Simulation summary

near-interfacial V_O in an amorphous Al<sub>2</sub>O<sub>3</sub>/SiO<sub>2</sub> bilayer, both layers amorphous (4.4 Å into the amorphous Al2O3 from interface 1, at a site bonded to 3 Al) was studied in HSE06 (remark: one site in one model; not converged with the cell's size; a lower structure may be missing; this method missed its lab check), where its transition level above valence band of amorphous Al2O3 (+2/0) equals 3.59 eV, its transition level below conduction band of amorphous Al2O3 (+2/0) equals 1.85 eV, its transition level above valence band of amorphous SiO2 (+2/0) equals 4.10 eV and its transition level below conduction band of amorphous SiO2 (+2/0) equals 3.37 eV.